1. gas-phase abstraction pathway from SiH2I2 + CH3 to SiH2I + CH3I: ωB97X-D3(BJ) Si–I interatomic distance for the bond that reacts in the first reactant 2.41 Å, Si-I Mayer BO (reacting bond, reactant 1) 1.18, atomic charge of Si in the first reactant from Hirshfeld population analysis 0.24 e
2. TiO2 anatase, -3% biaxially strained (100) film, Imma structure: DD-PBE0 on r²SCAN+rVV10 geometries (remark: not checked against measurements; its symmetry isn't settled) theoretical band gap Eg 3.5 eV
3. hydrogen interstitial near the heterointerface of an amorphous HfO2 film on amorphous InGaZn4O7, d = 1.6 Å from interface 2 into a-InGaZn4O7, bonding: 1 O (q = +1), 1 Hf + 2 Zn (q = -1), EF = VBM of a-InGaZn4O7, reference: molecular H2: DFT (r2SCAN) (remark: one site in one model; its depth differs with its charge; not checked against measurements) E_f (q = -1) 3.27 eV
4. gas-phase reaction cyclo[C(CH2)CHCHCHCH] → cyclo[C(CH)CHCHCHCH] + H: RPBE//PBE0-D3(BJ) molar enthalpy of reaction at 298 K 440.4 kJ mol⁻¹
5. decomposition of surface-bound SiCl3 to surface-bound SiCl2 and chlorine adatom on Mo(111): rev-vdW-DF2 (remark: this method missed its lab check; further bonds break past the saddle) Ea from the adsorbed reactant 0.24 eV
6. (110) ZnF2, reaction Zn* + 2 F* + H2(g) → Zn vacancy + ZnHF(g) + HF(g) at a top Zn atom (originally bonded to 5 F), 1.65 nm² surface cell: r²SCAN+rVV10 (remark: this method missed its lab check on which materials etch) overall ΔE per removed atom 4.28 eV
7. amorphous SiO2 with one OH group to six Si (modelled as Si36O75H6), one H2O molecule, at one cell's bottleneck, centred 2.34 Å from the nearest atom of the undisturbed glass, closest contact H to O 2.34 Å: transition-state theory on r²SCAN+rVV10 (remark: not checked against measurements; the glass is a bond-switching model; may hold only below about 10^1 Pa; a lower path may be missing; uncertain by an order of magnitude or more; a real film may be far more permeable) common logarithm of that cell's permeation coefficient in mol/(m s Pa) for a dilute gas at 25 °C -12.0
8. a shorted capacitor of polar (Pca21) Hf0.5Zr0.5O2 (111) between Ru(0001) electrodes, 6 cation planes thick, ordered alloy, hcp Ru strained to fit the film, abrupt single-domain model, polarization counted from cubic fluorite, polarized from bottom to top, with one added H atom just above cation plane 1 from the bottom (by its place in the cubic fluorite), one per 45 Å², neutral cell, planes counted from the interface that the polarization points away from: r²SCAN+rVV10 (remark: not checked against measurements) local band energy relative to EF in cation plane 1, with the defect minus without -0.16 eV, local band energy relative to EF in cation plane 2, with the defect minus without -0.27 eV, local band energy relative to EF in cation plane 3, with the defect minus without -0.21 eV, local band energy relative to EF in cation plane 4, with the defect minus without -0.12 eV, local band energy relative to EF in cation plane 5, with the defect minus without -0.06 eV, local band energy relative to EF in cation plane 6, with the defect minus without 0.00 eV
9. O6 Pb2 Ti1 Zr1 [R3m], tantalum in an interstitial position, each chemical potential set to the energy per atom of the pure element: rev-vdW-DF2 with HSE06 band edges (remark: a lower state may be missing; the guest may have taken a host atom's site; an unsure finite-size correction; not checked against measurements) ΔHf (EF = E_VBM + Eg/2) -1.95 eV, stable charge state q at midgap EF 5 e
10. gaseous Zr(allyl)Cl3, name: (allyl)trichlorozirconium: ωB97X-D3(BJ) zero-point vibrational energy 2.017 eV
11. beta-Ga2O3 [C2/m], substitutional cobalt impurity at the gallium site, charge -1, spin 3/2, on the Ga site with 6 O at a mean 2.00 Å, about Cs symmetry, nucleus: Ga with 6 O at 1.89 to 2.12 Å, 3.02 Å from the atom with the most spin, mean of 2 alike: PBEsol on HSE06 geometries ⁶⁹Ga quadrupolar coupling constant CQ -6.71 MHz, spin density integrated over the atom's Voronoi cell -0.001 electrons
12. gaseous MoO2Cl(OtBu), name: (tert-butoxo)chlorodioxomolybdenum: r²SCAN-D4//ωB97X-D3(BJ) (remark: not checked against measurements) vertical ionisation energy (VIE) 10.37 eV, adiabatic ionization energy (AIE) 9.76 eV, EA_v 0.65 eV, EA_adiab 1.67 eV, vertical detachment energy of the anion 2.25 eV
13. Si2H6 adsorbed on AlN(0001) with NH2 on 3/4 of the top Al atoms and NH3 on the remaining 1/4, molecular adsorption, coverage 1.00 nm⁻²: ωB97M-V//r²SCAN+rVV10 (remark: not checked against measurements; the slab has an unscreened polarization field) adsorption energy, defined as E(adsorbate/surface) − E(surface) − E(free adsorbate) -0.38 eV
14. beta-Si3N4, complex formed by a substitutional carbon impurity at the silicon site and a vacant silicon site, charge -4, C1 symmetry, local vibrational mode: the highest of 2 found about its light atoms, mainly a stretch of N-C: DFT (r2SCAN) (remark: the structure may be metastable in r2SCAN; further local modes may be missing) modal KE fraction (N neighbour, 1.25 Å from defect C) 0.51, KE(defect C)/KE(mode) 0.47, polar angle θ of the displacement relative to c (defect C) 76 °
15. alpha-quartz SiO2 [P3221], B on Si's site next to interstitial Cu, charge +1, spin 1/2, about C1 symmetry, nucleus: O with 2 Si at 1.68 to 1.69 Å and 1 Cu at 1.93 Å, 1.93 Å from the atom with the most spin: hybrid DFT (HSE06) ¹⁷O Fermi contact term -15.6 MHz, oxygen-17 anisotropic hyperfine constant b, defined by A∥ = a + 2b -6.29 MHz, ¹⁷O nuclear quadrupole coupling e²Qq/h 5.15 MHz, nuclear quadrupole coupling asymmetry η 0.60, spin density integrated over the atom's Voronoi cell 0.030 electrons, s-orbital spin population in the atom's PAW sphere 0.002 electrons
16. one Na atom on a free-standing trigonal-prismatic (1H) WS2 monolayer with two adjacent S top-bottom pairs missing, landing site, 77 atoms in the sheet supercell: r²SCAN+rVV10 absolute HOMO level on the vacuum scale, atom side -4.82 eV, E_LUMO vs. vacuum level on the side with the atom -4.35 eV
17. Ta_ad on Si/Ta-terminated Ta2Si(110) (CuAl2 prototype), bulk-truncated surface, most stable termination: DFT (r2SCAN) (remark: not checked against measurements; its lowest form is Ta on Si's site plus Si adatom; this ideal face wouldn't be stable in equilibrium) effective formation energy, measured from the perfectly stoichiometric bulk crystal at 300 °C 1.48 eV
18. gas-phase reaction Ca(EtCp)2 → Ca(EtCp) + EtCp: a collision-limit estimate on ωB97M-V//PBE0-D3(BJ) (remark: not checked against measurements) maximum possible log10 k∞ at 200 °C, k∞ in s⁻¹ -23.4, maximum possible log10 k∞ at 300 °C, k∞ in s⁻¹ -15.7, maximum possible log10 k∞ at 400 °C, k∞ in s⁻¹ -10.3
19. amorphous InGaZnO4 (cooled at 270 K/ps), O atom (bonded to 2 In and 1 Zn; 3.30 Å from the defect) at an O vacancy (charge +2; the missing O was bonded to 1 In and 2 Zn; nearest metals Zn at 1.9 Å, Zn at 2.3 Å, In at 2.4 Å, Zn at 3.3 Å and In at 3.3 Å): HSE06 on r²SCAN geometries (remark: such values missed their lab check; a learned potential made the glass) ¹⁷O quadrupolar coupling constant C_Q 5.69 MHz
20. gaseous Ge(GeH3)Cl3, name: trichloro(germyl)germane: PBE0-D3(BJ)//ωB97X-D3(BJ) vertical ionisation energy (VIE) 10.35 eV
21. GaAs (F-43m) with Te on 6.25% of the As sites (1.4×10²¹ cm⁻³), periodic array of neutral dopants, at the undoped r2SCAN lattice, no spin-orbit coupling: LAK on r²SCAN geometries (remark: the same calculation in HSE06 missed its lab check) theoretical energy gap change of the dopant-free host with an equal number of excess electrons in a homogeneous neutralizing background -0.011 eV
22. interstitial K in phosphosilicate glass, one P to every eight Si, q = +1, midgap Fermi level, mean over the most stable site in each supercell: PBEsol on r²SCAN geometries (remark: not checked against measurements; the glass is a bond-switching model) E_sol (ref. bulk K) -2.27 eV, solution energy with a gas-phase K atom as reference -3.20 eV
23. Co at the Cu(111)/TiN(111) coincidence interface with N-terminated TiN, one solute atom per 0.66 nm², with TiN strained -2.4% and -2.4% to fit a 4:3 surface-cell match at 30° rotation: DFT-PBEsol (remark: the same calculation in r2SCAN missed its lab check; an idealized interface, with no sites tried inside the TiN) Rice-Wang ΔW_sep per solute, solute retained on the cleaved TiN surface (< 0 embrittling) -0.93 eV
24. thermal ALD of Ir on Ir(111) from Ir(Me-amd)(CO)2, then H2O, doses: 10 Pa for 2 s then 100 Pa for 10 s, with 5 s purges, Me-amd: N,N'-dimethylacetamidinate: a mean-field microkinetic model on optB88-vdW//rev-vdW-DF2 (worse than guessing on published processes) (remark: this model missed its lab check; the model has no sink for the precursor's carbon, so any that stays limits growth; no sign that the precursor is stable; near this end, growth that counts as self-limited may still rise with the dose) ALD process window, max. temperature (50–400 °C scanned) 275 °C
25. CH3CCH adsorbed on Si/Ti-terminated C54-TiSi2(131) (axes a < b < c): detailed balance with unit sticking on rev-vdW-DF2 (remark: this method missed its lab check on binding energies) log10 of the thermal desorption rate constant k_des in s⁻¹ at 200 °C -11.1, log10 of the thermal desorption rate constant k_des in s⁻¹ at 300 °C -6.1, log10 of the thermal desorption rate constant k_des in s⁻¹ at 400 °C -2.6
26. the gas-phase dissociative electron attachment e⁻ + WF(NH2) → WF⁻ + NH2: PBE0-D3(BJ)//ωB97X-D3(BJ) (remark: not checked against measurements; a ground state's spin is unsure) thermochemical reaction threshold ΔE(0 K) 3.13 eV
27. a free-standing (101) film of 8 cation layers cut from polar orthorhombic (Pca21) HfO2, polar axis c, with 1 × (Cl⁻ added on the positive face and H⁺ added on the negative face) per 36 Å² cell: r²SCAN+rVV10 (remark: not checked against measurements) mean nearest-neighbor cation–anion distance in cation layer 1 from the polarization's positive face 2.104 Å, mean nearest-neighbor cation–anion distance in cation layer 2 from the polarization's positive face 2.143 Å, mean nearest-neighbor cation–anion distance in cation layer 3 from the polarization's positive face 2.132 Å, mean nearest-neighbor cation–anion distance in cation layer 4 from the polarization's positive face 2.134 Å, mean nearest-neighbor cation–anion distance in cation layer 5 from the polarization's positive face 2.131 Å, mean nearest-neighbor cation–anion distance in cation layer 6 from the polarization's positive face 2.130 Å
28. amorphous InGaZnO_x (In/Ga/Zn molar ratio 1/1/4), Ga atom (neighbours O at 1.83, 1.84 and 1.84 Å; H at 1.65 Å; nearest metal Zn at 2.88 Å; 1.65 Å from the defect) at an O vacancy holding one H (charge -1; as H on metal; the missing O was bonded to 1 Ga and 2 Zn; nearest metals Ga at 1.9 Å, Zn at 2.0 Å, Zn at 2.5 Å, Zn at 3.5 Å and Zn at 3.6 Å): HSE06 on r²SCAN geometries (remark: such values missed their lab check; a learned potential made the glass; metals trap two of the electrons, and in HSE06 such forms are almost never as stable as charge +1; includes a lasting rearrangement of the glass) gallium-71 quadrupolar coupling C_Q 13.0 MHz, asymmetry parameter of the nuclear quadrupole interaction 0.82
29. C2H2 adsorbed on Si-terminated IrSi(011) (axes b < a < c): detailed balance with unit sticking on optB88-vdW//rev-vdW-DF2 (remark: the same calculation in rev-vdW-DF2 missed its lab check on binding energies) log10 of the thermal desorption rate constant k_des in s⁻¹ at 200 °C -4.2, log10 of the thermal desorption rate constant k_des in s⁻¹ at 300 °C -0.5, log10 of the thermal desorption rate constant k_des in s⁻¹ at 400 °C 2.2
30. surface reaction Ru(CH3C(CH)C(CH2)CH3)(CO)3* = Ru(CO)3* + CH3C(CH)C(CH2)CH3* at Ru(10-11): r²SCAN+rVV10//rev-vdW-DF2 (remark: this method puts whole depositions too far uphill; a ligand is bound by another atom than usual) reaction energy at infinite separation of the adsorbed species -0.39 eV
31. C_i near the SiO2/4H-SiC interface on the polar c-plane faces, 0.7 Å into the 4H-SiC from interface 2, the C face, (000-1), of 4H-SiC against SiO2, bonded to 1 C + 3 Si at charge +2, bonded to 1 C + 1 H + 2 Si at charge -2: DFT (r2SCAN) (remark: one site in one model; the defect moves or rebonds away from this site; its depth differs with its charge; the same calculation in HSE06 missed its lab check) (0/-1) charge transition level above the VBM of 4H-SiC 2.04 eV
32. an isolated pair of neutral Na and Ti atoms, lowest electronic state found, the interaction energy over the bare nuclei's repulsion: scalar-relativistic r²SCAN (remark: not checked against measurements) screening function of the repulsive pair potential at 0.4 Å 0.123, screening function of the repulsive pair potential at 0.45 Å 0.0988, screening function of the repulsive pair potential at 0.5 Å 0.0797, screening function of the repulsive pair potential at 0.6 Å 0.0537